Simulation summary

Within PBEsol, Sr₂PdAl(112̄0) in R3m (8.7 Å thick film) is found to have a work function Φ of 3.0 eV.

Within r²SCAN, Pt substituting for Pd in YPdGe2 in C2/m (1 in 8) (remark: doubtful: the cells may differ in a second way, such as a distortion that only some of them made, so their differences needn't come from the stated change) is found to have an electronic density of states near the Fermi level (within about 0.4 eV) of 0.302 states/eV per atom.

Within PBEsol0, Na₂LiMoO₃F₃ in R3 is found to have a theoretical bandgap energy of 6.4 eV.

Within HSE06, Ag₂Cu₃In in Cm is found to have an electronic density of states near the Fermi level (within about 0.2 eV) of 0.229 states/eV per atom.

Within r²SCAN+rVV10, MnCO₃(001) in P2/c (11.6 Å thick film) (remark: not the ground state) is found to have a surface formation energy of 0.6 J/m2.

Sr₅N₂Se₂ in C2/m was studied in r²SCAN+D4, where its electron effective mass equals 0.28 m₀.

Cl substituting for S (3-fold site) in LaCr6S8 in R-3 (1 in 16) was studied in HSE06, where its electronic density of states near the Fermi level (within about 0.4 eV) equals 0.263 states/eV per atom.

Within HSE06, the neutral S self-interstitial in ordered Sr₀.₅Ca₀.₅Y₂S₄ in R3m (28-atom simulation cell) is found to have a displacement d_max of the most displaced host atom of 0.934 Å.

The (110) surface of W2MoGe3Si3 in I4mm (4.6 Å film) was studied in HSE06 (remark: doubtful: it includes the strain energy of another functional's geometry), where its surface formation energy equals 2.2 J/m2.

Within r²SCAN, BaGaAlTe₄(100) in P4/nbm (12.6 Å thick film) is found to have a theoretical bandgap energy of 1.7 eV.

Tl₂CuCl₂Br₂ in I4/mmm was studied in LDA+U, where its electronic density of states near the Fermi level (within about 0.4 eV) equals 0.418 states/eV per atom.

Within r²SCAN, a neutral Ga monovacancy (8-fold site) in Pd₅CuGa₆ in C2/m (36-atom supercell, referenced to the pure elements) is found to have a ΔE_f of 0.0 eV.